Mg3Y4Bi (R-3m)
functional: PET-OMAD-S (machine-learned potential)
bulk modulus K: 46 GPa

ordered TiW0.5Mo0.5C2 (R3m)
functional: PET-OMat-S (machine-learned potential)
bulk modulus K: 294 GPa